tetragonal Sc$_4$Mg$_3$Ru (No. 123) by r2SCAN → width of the photon-energy range with hyperbolic dispersion 0.00 eV, average interband ε₂ between 800 and 2500 nm 35
BaSrCa2Cu (P4/mmm) by r2SCAN → interband part of Im ε(ω) at a photon energy of 0.5 eV 37, interband part of Im ε(ω) at a photon energy of 0.75 eV 36, interband part of Im ε(ω) at a photon energy of 1 eV 28, interband part of Im ε(ω) at a photon energy of 1.25 eV 18, interband part of Im ε(ω) at a photon energy of 1.5 eV 12, interband part of Im ε(ω) at a photon energy of 2 eV 7.1
triclinic C$_{16}$H$_{22}$STi (No. 2) by HSE06 → computed min. direct gap 3.61 eV, computed fundamental gap including spin–orbit effects 3.59 eV
monoclinic Sc$_2$Pt$_2$Ga$_3$Sn (No. 8) by r2SCAN → shear modulus G 56.2 GPa, Young's modulus 147 GPa, ν 0.31, D$_{calc}$ 9.43 g cm⁻³, bulk modulus −V(∂P/∂V) 124 GPa, universal anisotropic index 0.83